Simulation summary

## SnHfSe4 (No. 10)
r²SCAN+D3(BJ) results
remark: without LO-TO splitting
top zone-centre optical mode: 238 cm⁻¹

## Sn2Sc2La2N (No. 139), lattice fixed to that of La2Sc2Ge2N
rSCAN results
N(E) within ~0.2 eV of E_F: 0.739 states/eV per atom

## Zn2Ba3P4 (No. 12)
HSE06 results
remark: doubtful: the gap is so narrow that the bands may be inverted
electron effective mass m*: 0.34 mₑ

## RbK2LaBr6 (R3), -0.5% biaxial strain in the (0001) plane
r2SCAN results
lowest Γ-point phonon frequency excluding acoustic modes (imaginary reported as negative): 34.82 cm⁻¹
mean high-frequency relative permittivity: 2.551
long-wavelength index of refraction (isotropic average): 1.597
double refraction (n_e − n_o): -0.001

## NbFeF6 (No. 225), (001) in-plane biaxial strain of +1%, no out-of-plane cell relaxation
MVS results
N(E) within ~0.2 eV of E_F: 0.613 states/eV per atom
spin polarization near the Fermi level: -100 %
largest on-site spin moment: 3.796 μ_B

## NiV (No. 221)
AM05 results
N(E) within ~0.2 eV of E_F: 1.835 states/eV per atom
avg. Fermi velocity v_F: 2.532 10⁵ m/s
spin polarization near the Fermi level: 8.21 %
largest on-site spin moment: 0.577 μ_B

## Zn4FeMn (No. 123), uniaxial strain ε = +0.8% along [100]
HSE06 results
N(E) within ~0.2 eV of E_F: 0.260 states/eV per atom
spin polarization near the Fermi level: -21.90 %
largest on-site spin moment: 4.227 μ_B

## AlGaCuZn (No. 67)
r²SCAN+SOC results
atomic volume: 14.4 A^3/atom

## Ga2Se2S3 (No. 12)
r²SCAN+D3(BJ) results
remark: doubtful: the cell and its end members may not have kept one structure
energy relative to the composition-weighted average of Ga2Se5 and Ga2S5 in their C2/m forms: -2.338 meV atom⁻¹

## tetragonal InAgS2
HSE06 results
theoretical minimum direct energy gap: 1.520 eV
observed: band gap = 1.9 eV (chalcopyrite)

## Ag4Mg2Sr (No. 139)
PBEsol results
remark: doubtful
N(E) within ~0.2 eV of E_F: 0.336 states/eV per atom

## ordered In0.75Al0.25P0.25Sb0.75 (No. 160)
MACE-MPA-0 (machine-learned potential) results
second-order elastic constant C44: 16.80 GPa
Poisson's ratio (Hill): 0.319
Vickers hardness (empirical model): 2.872 GPa
v_L (polycrystal): 3.783 km s⁻¹
polycrystalline transverse sound velocity: 1.950 km s⁻¹
Debye temperature from elastic constants: 205.1 K

## KGeP (No. 160)
PET-OMat-S (machine-learned potential) results
bulk modulus B: 33 GPa

## ScY2Mg3 (No. 123)
mBEEF results
N(E) within ~0.2 eV of E_F: 1.104 states/eV per atom

## chalcopyrite GaAgTe2, uniaxially strained by -2.25% along [110], zero transverse strain
r2SCAN results
lowest Γ-point phonon frequency excluding acoustic modes (imaginary reported as negative): 27.71 cm⁻¹

## Sn4Ge3PbSi2 (No. 160)
vdW-DF3-opt1 results
theoretical bandgap: 0.00 eV

## BiFeLa3 (No. 160), -1% equibiaxial strain in (0001)
MACE-MPA-0 (machine-learned potential) results
lowest Γ-point phonon frequency excluding acoustic modes (imaginary reported as negative): 45.11 cm⁻¹

## Ag2Ba2SeTeF2 (No. 99), (100) in-plane biaxial strain of +3%, no out-of-plane cell relaxation
HSE06 results
remark: without LO-TO splitting
top zone-centre optical mode: 235 cm⁻¹

## rock-salt ZrC (Fm-3m)
LAK results
N(E) within ~0.4 eV of E_F: 0.129 states/eV per atom

## BiSbO4 (No. 88)
SG4 results
theoretical minimum direct energy gap: 2.265 eV

## 1T-VSe2, +1.6% equibiaxial strain in (0001)
MN15-L results
theoretical bandgap: 0.00 eV

## Rb4SeTe (R-3m)
HSE06 results
lowest Γ-point phonon frequency excluding acoustic modes (imaginary reported as negative): 36.49 cm⁻¹

## IrRuTiMg (No. 216), +2% equibiaxial strain in (111)
PBEsol+DMFT results
maximum dynamically screened moment of a d shell in the paramagnetic state: 0.080 μ_B
largest instantaneous d-shell magnetic moment: 1.545 μ_B
quasiparticle mass renormalisation: 1.101

## ordered CdBr0.75Cl1.25 (No. 6)
r²SCAN+D3(BJ) results
atomic volume: 26.5 A^3/atom

## CrAuS2 (No. 166), +2% equibiaxial strain in (10-10)
PBEsol+U results
net magnetization: 0.00 μB/atom

## AuSnSb (F-43m)
r2SCAN results
formation energy: 0.04 eV atom⁻¹

## TiRb2Br2Cl4 (No. 139)
PBEsol results
bulk modulus B: 13 GPa

## MgScPtAu (F-43m), on the lattice of MgScPtCu
r2SCAN results
N(E) within ~0.2 eV of E_F: 0.417 states/eV per atom
avg. Fermi velocity v_F: 8.980 10⁵ m/s

## Ru2MnAs (No. 225)
HSE06 results
net magnetization: 1.02 μB/atom

## AgNa2LiI4 (No. 121)
PBEsol results
electron effective mass m*: 0.32 mₑ

## HgCd2Mg3S6 (No. 156)
B3LYP results
theoretical bandgap: 2.41 eV

## Rh2LaAsP (No. 107)
HSE06 results
remark: doubtful: it includes the strain energy of another functional's geometry
formation energy: -1.20 eV atom⁻¹